Computed values

| Compound | Theory | Remark | Log10 of the desorption rate constant in s⁻¹ (200 °C) | Log10 of the desorption rate constant in s⁻¹ (300 °C) | Log10 of the desorption rate constant in s⁻¹ (400 °C) |
|---|---|---|---|---|---|
| CH₃NCH₂ adsorbate on the Al/Co-terminated CoAl(110) facet | detailed balance with unit sticking on RPBE//rev-vdW-DF2 | the same calculation in rev-vdW-DF2 missed its lab check on binding energies | 8.4 | 10.0 | 11.2 |